Calculated properties

With r2SCAN+rVV10, we obtain for NiCdBi (space group F-43m) a volume of 20.6 Å³ per atom.

With r²SCAN, we obtain for Ca₃CdO₄ (space group Cmmm) a volume of 13.5 Å³ per atom.